First-principles data

formula	symmetry	method	wavenumber of the lowest-lying optical phonon at the Brillouin zone centre (negative if imaginary) [cm-1]
Co1 Ni1 Pt6	I4/mmm, No. 139	MACE-MPA-0 (machine-learned potential)	75.75
Co2 Ir1 Pd1	P2_1/m, No. 11	DFT-PBEsol	70.40